DFT results

tetragonal Mn$_4$CoPtNi$_4$ (P4/m, no. 83), +3% equibiaxial strain in (001) / DFT (PBEsol) (remark: not the ground state) / magnetic moment 1.7 Bohr magnetons per atom
Y2PbC (P63/mmc) / r2SCAN+SOC / V/N 23 Å3/atom
Hf3ZrO2Te2 (P3m1), on the lattice of Hf3ZrC2Te2 / DFT (PBEsol) / stiffness matrix element C33 242.6 GPa / stiffness matrix element C44 48.69 GPa / Voigt-Reuss-Hill Poisson ratio ν$_{VRH}$ 0.329 / aggregate compressional wave velocity V$_P$ 4.211 km s⁻¹ / S-wave velocity of the polycrystalline material 2.127 km s⁻¹ / Debye temperature Θ$_D$ from the average sound velocity 274.9 K
orthorhombic MgCrCo$_2$B$_4$ (Pmmm, no. 47) / RPA@PBEsol (remark: doubtful: it includes the strain energy of another functional's geometry) / ΔE$_f$ -0.2 eV per atom
orthorhombic Au$_2$Cu (Cmcm, no. 63), +2% equibiaxial strain in (001) / mBEEF / average DOS within approximately ±0.2 eV of the Fermi level 0.281 states/eV per atom
trigonal NpH$_3$ (P-3m1, no. 164), under biaxial strain of +3.6% in the (0001) plane, other dimensions fixed / HSE06 hybrid DFT (remark: doubtful: the result may have an error that comes from the set-up or the analysis) / largest local magnetic moment (spin contribution) 2.925 μ_B
hexagonal BaFe$_4$O$_7$ (P6$_3$/m, no. 176), ε_[1-100] = +1.5%, uniaxial / HSE06 hybrid DFT (remark: not the ground state) / magnetic moment 1.7 Bohr magnetons per atom
orthorhombic HfZrTa$_2$NbC$_5$ (Imm2, no. 44), -3% equibiaxial strain in (001) / PET-OMAD-S (machine-learned potential) / V/N 11 Å3/atom
hexagonal Sc$_3$Pd$_2$Al$_3$Ga (P-6, no. 174) / PBEsol+D3(BJ)-ATM / ΔE$_f$ -0.8 eV per atom
Ta7Ni (I4/mmm), at 3 GPa / MS-PBEl / average DOS within approximately ±0.2 eV of the Fermi level 0.713 states/eV per atom
tetragonal RhCuPt$_3$ (I4mm, no. 107) / DFT-LDA (remark: doubtful: it includes the strain energy of another functional's geometry) / ΔE$_f$ 0.1 eV per atom
monoclinic Rh$_5$Ge (C2/m, no. 12), under 9 GPa pressure / DFT (PBEsol) / V/N 13 Å3/atom
F (R-3m) / DD-RSH-CAM / calculated smallest direct gap 14.15 eV
tetragonal CrPt$_4$NiP (P4/mmm, no. 123) / r2SCAN meta-GGA / magnetic moment 0.5 Bohr magnetons per atom
TaNb6Co6 (R-3m) / SevenNet-l3i5 (machine-learned potential) / bulk elastic modulus 214 GPa
BaYCu2Ge2 (P-3m1) / HSE06 hybrid DFT / average DOS within approximately ±0.2 eV of the Fermi level 0.347 states/eV per atom